Crystal; Symmetry; System; Theory; Remark; Result
MgZnGa4O8; No. 12; neutral Ga monovacancy (4-fold site), calculated in a cell of 28 atoms; DFT-r2SCAN; -; "net magnetic moment of the simulation cell (spin only) 3 μB; max. atomic spin moment m_s 0.616 μB"
Cd2InAl3O8; No. 8; Ag on the Cd site (site 2 of 2), site fraction 1/4; DFT-r2SCAN; -; "net magnetic moment of the simulation cell (spin only) 1 μB; max. atomic spin moment m_s 0.311 μB"
CaCrF5; No. 12; Mn on the Cr site (site 1 of 2), site fraction 1/4; WC; -; "net magnetic moment of the simulation cell (spin only) 1 μB; max. atomic spin moment m_s 3.592 μB"
CdHgC4N4S4; No. 1; neutral N monovacancy, calculated in a cell of 28 atoms; DFT-PBEsol; doubtful: it relaxed to a cell whose proportions differ from the given one's by over 8%; "net magnetic moment of the simulation cell (spin only) 1 μB; max. atomic spin moment m_s 0.240 μB"
WMoS3Se; No. 164; P on the Se site, site fraction 1/6; rVV10; doubtful; "net magnetic moment of the simulation cell (spin only) 0.362 μB; max. atomic spin moment m_s 0.058 μB"
β-trigermanium tetranitride; -; Fe on the Ge site, site fraction 1/18; DFT-PBEsol; -; "net magnetic moment of the simulation cell (spin only) 4 μB; max. atomic spin moment m_s 2.749 μB"
Ba3Cr2S6; No. 167; As on the S site, site fraction 1/24; r2SCAN+rVV10; not the ground state; "net magnetic moment of the simulation cell (spin only) 23 μB; max. atomic spin moment m_s 2.974 μB"
orthorhombic CaZrO3; Pnma; Au substituting for Zr, 1 in 8; r2SCAN+D3(BJ)-ATM; -; "net magnetic moment of the simulation cell (spin only) 1 μB; max. atomic spin moment m_s 0.395 μB"
wolframite-type scandium orthoniobate; No. 13; Hf on the Sc site, site fraction 1/4; DFT-PBEsol; -; "net magnetic moment of the simulation cell (spin only) 0.982 μB; max. atomic spin moment m_s 0.193 μB"
Sn3PtS6Se2; No. 156; Sb on the Se site (next to 3 Pt), site fraction 1/6; DFT (LDA); doubtful; "net magnetic moment of the simulation cell (spin only) 0.000 μB; max. atomic spin moment m_s 0.000 μB"
GaS; R-3m; Fe substituting for Ga, 1 in 14; r2SCAN+rVV10; -; "net magnetic moment of the simulation cell (spin only) 5 μB; max. atomic spin moment m_s 3.616 μB"
scheelite-type BaWO4; I41/a; Rb substituting for Ba, 1 in 4; DFT-r2SCAN; -; "net magnetic moment of the simulation cell (spin only) 1 μB; max. atomic spin moment m_s 0.104 μB"
Y3Sc5N8; No. 6; neutral Sc monovacancy (site 1 of 5), calculated in a cell of 32 atoms; AM05; doubtful: the moment doesn't fit the electron count, so bands are partly filled on this k-mesh; "net magnetic moment of the simulation cell (spin only) 1.181 μB; max. atomic spin moment m_s 0.293 μB"
RaIn2P2; No. 194; Pb on the In site, site fraction 1/12; DFT-PBEsol; doubtful; "net magnetic moment of the simulation cell (spin only) 0.334 μB; max. atomic spin moment m_s 0.037 μB"
NaAgMnTe2; No. 156; As on the Te site (next to 1 Ag and 3 Mn), site fraction 1/12; DFT-PBEsol; not the ground state; "net magnetic moment of the simulation cell (spin only) 29 μB; max. atomic spin moment m_s 4.285 μB"
PH4I; No. 129; Ge on the P site, site fraction 1/8; v2-sregTM; -; "net magnetic moment of the simulation cell (spin only) 0.986 μB; max. atomic spin moment m_s 0.075 μB"
ferroelectric rubidium dihydrogen orthophosphate; -; neutral H monovacancy, calculated in a cell of 32 atoms; DFT-r2SCAN; -; "net magnetic moment of the simulation cell (spin only) 1 μB; max. atomic spin moment m_s 0.478 μB"
WSTe; P-6m2; neutral H interstitial, 24-atom cell; r2SCAN+D3(BJ); doubtful: the moment doesn't fit the electron count, so bands are partly filled on this k-mesh; "net magnetic moment of the simulation cell (spin only) 0.616 μB; max. atomic spin moment m_s 0.090 μB"
TaCo2; No. 227; Cr on the Co site, site fraction 1/16; DFT-r2SCAN; doubtful; "net magnetic moment of the simulation cell (spin only) 24.25 μB; max. atomic spin moment m_s 1.568 μB"
PtV2Te6; -; neutral Pt-on-V antisite in a sheet, 27-atom cell; r2SCAN+D3(BJ); doubtful; net magnetic moment of the simulation cell (spin only) 6.982 μB
paramontroseite vanadium(IV) oxide; -; Pt on the vanadium site, site fraction 1/8; HISS; -; "net magnetic moment of the simulation cell (spin only) 7 μB; max. atomic spin moment m_s 0.882 μB"
LaCrS3; Pnma; P substituting for S (next to 2 Cr), 1 in 24; BEEF-vdW; -; "net magnetic moment of the simulation cell (spin only) 23 μB; max. atomic spin moment m_s 2.918 μB"
AgNCO; R-3; Co substituting for Ag, 16.7% Co; BEEF-vdW; -; "net magnetic moment of the simulation cell (spin only) 2 μB; max. atomic spin moment m_s 1.890 μB"
Cu2SnCl6; -; neutral Cu monovacancy in a sheet, calculated in a cell of 36 atoms; DFT-r2SCAN; -; "net magnetic moment of the simulation cell (spin only) 1 μB; max. atomic spin moment m_s 0.228 μB"
double perovskite MgLa2GeO6; -; C on the O site, 8.33% C doping; DFT-r2SCAN; -; "net magnetic moment of the simulation cell (spin only) 2 μB; max. atomic spin moment m_s 1.040 μB"
TiSi3C4; No. 38; vanadium on the Ti site, site fraction 1/6; DFT-r2SCAN; -; "net magnetic moment of the simulation cell (spin only) 1 μB; max. atomic spin moment m_s 0.764 μB"
dolomite-type CaCoC2O6; -; neutral Co monovacancy, calculated in a cell of 40 atoms; DFT-PBEsol; -; "net magnetic moment of the simulation cell (spin only) 7 μB; max. atomic spin moment m_s 2.758 μB"
wurtzite-derived Zn2PN3; -; Ni on the P site, 25% Ni doping; DFT-PBEsol; -; "net magnetic moment of the simulation cell (spin only) 1 μB; max. atomic spin moment m_s 0.507 μB"
CdSiP2; I-42d; Ta substituting for Cd, 1 in 10; DFT-r2SCAN; -; "net magnetic moment of the simulation cell (spin only) 1 μB; max. atomic spin moment m_s 0.437 μB"
ordered SiS0.5Se1.5; No. 8; Sb on the Si site, 12.5% Sb doping; r2SCAN+D3(BJ)-ATM; doubtful: the k-mesh, or the interpolation on it, may be too coarse; "net magnetic moment of the simulation cell (spin only) 0.333 μB; max. atomic spin moment m_s 0.081 μB"
RbScIn2Cl6; No. 146; neutral In monovacancy (site 1 of 2), calculated in a cell of 30 atoms; PBEsol+SOC; -; "net magnetic moment of the simulation cell (spin only) 1.001 μB; max. atomic spin moment m_s 0.368 μB; maximum absolute site-resolved orbital moment m_orb 0.001 μB"
CaP2N4; Cc; Mo substituting for P (site 2 of 2), 1 in 8; DFT-r2SCAN; -; net magnetic moment of the simulation cell (spin only) 1 μB